First-principles data

With r²SCAN+rVV10, we obtain for the (021) surface of BeGeAsP [Cc] (remark: may be polar) a surface energy per unit area of 1.28 J/m2.
Calculations on the (100) facet of Ag₂Au₃Ba [Cmcm] with r2SCAN meta-GGA yield a surface energy per unit area of 0.65 J/m2.
With r²SCAN+U+rVV10, we obtain for the (11-1) surface of Ni(NO3)2·2H2O [P21/c] a surface energy per unit area of 0.35 J/m2.
With r2SCAN meta-GGA, we obtain for the (10-10) facet of NiSb₂Zr₆ [P-62m] (non-spin-polarized) a surface energy per unit area of 1.64 J/m2.
Calculations on the (010) surface of CuMgVO4 [Cmcm] with r2SCAN meta-GGA yield a surface energy per unit area of 0.59 J/m2.
Calculations on the (21-31) facet of Au₃BaMg₂ [P6/mmm] with r2SCAN meta-GGA yield a surface energy per unit area of 0.69 J/m2.
Calculations on the (110) facet of GeNi₇ [Fm-3m] with r2SCAN meta-GGA yield a surface energy per unit area of 2.28 J/m2.
With r2SCAN meta-GGA, we obtain for the (110) surface of Al2SiSe [I-42d] a surface energy per unit area of 0.78 J/m2.
With r2SCAN meta-GGA, we obtain for the (110) facet of Nb₆OsPt [Pm-3] a surface energy per unit area of 2.88 J/m2.
Calculations on the (100) facet of η-Cu₃OTi₃ with r2SCAN meta-GGA yield a surface energy per unit area of 2.10 J/m2.
With r2SCAN meta-GGA, we obtain for the (201) facet of B₄Ce₂Ir₃Ru₃ [P2/m] a surface energy per unit area of 2.49 J/m2.
Calculations on the (11-20) facet of Ni₃Pt₄ [R3] with r2SCAN meta-GGA yield a surface energy per unit area of 1.93 J/m2.